Computed values

Formula, Symmetry, Functional, Bulk modulus [GPa]
monoclinic TaNb4C4, No. 12, r2SCAN+rVV10, 261
monoclinic Ti2Si2O7, No. 12, DFT (r2SCAN), 175
tetragonal CuMg2AlSe4, No. 121, r2SCAN+rVV10, 60
hexagonal delafossite YCuO2, -, r2SCAN+U+rVV10, 129
tetragonal Ti3PdAl4, No. 123, DFT (r2SCAN), 130
trigonal Zr9C2N4, No. 165, DFT (r2SCAN), 197
tetragonal Mg4Ni, No. 87, r2SCAN+rVV10, 52
Hf3CN2, Immm, DFT (r2SCAN), 269
orthorhombic Hg2CdTe2S, No. 36, r2SCAN+rVV10, 48
K3Ta3O6(BO3)2, P-62m, DFT (r2SCAN), 166
orthorhombic Sc2ZrN2, No. 71, DFT (r2SCAN), 163
trigonal Sr2Cd6In, No. 164, DFT (r2SCAN), 42
Sr3CuMnO6, C2/c, r2SCAN+U, 112
tetragonal Hf3Ru2, No. 139, DFT (r2SCAN), 179
orthorhombic LaRh3Sb2, No. 62, DFT (r2SCAN), 128
monoclinic K3HfS3, No. 12, r2SCAN+rVV10, 25
tetragonal TaNi5Zn2, No. 123, DFT (r2SCAN), 198
monoclinic PbCu2O2, No. 15, r2SCAN+rVV10, 64
rhombohedral CdCN2, No. 166, r2SCAN+rVV10, 103
Ca14CdZnO16, Pmmm, r2SCAN+U, 120
tetragonal SrMg4Sn2, No. 136, DFT (r2SCAN), 42
orthorhombic CaAu3In3, No. 59, DFT (r2SCAN), 73
CsCd4P3, P4/mmm, r2SCAN+rVV10, 36
rhombohedral Sc8N5, No. 166, DFT (r2SCAN), 138
hexagonal Zr3InC2, No. 194, DFT (r2SCAN), 147
orthorhombic Sc3FeC4, No. 71, DFT (r2SCAN), 171
rhombohedral Sc6MoO12, No. 148, DFT (r2SCAN), 179
Cu2HgSiTe2S2, C2, r2SCAN+rVV10, 67
Fe2O(BO3) warwickite, No. 14, r2SCAN+U, 155
tetragonal AgMg2GaTe4, No. 121, r2SCAN+rVV10, 43
cubic Ti4Zn2O, No. 227, DFT (r2SCAN), 151
trigonal CeMo2O8, No. 164, r2SCAN+D4, 32